PBEsol gives WSn3S4Se4 (R3m) a V/N of 24.3 Å³/atom. PET-OMat-S (machine-learned potential) gives PdNi3Au3In5 (P3m1) an E_form of -0.11 eV per atom. rev-vdW-DF2 gives a sheet of Cd2SeTe an electronic DOS in a window of about ±0.2 eV centered on the Fermi energy of 0.207 states/eV per atom. PBEsol gives K3Ag2AuAs2 (C2/m) a V/N of 26.8 Å³/atom.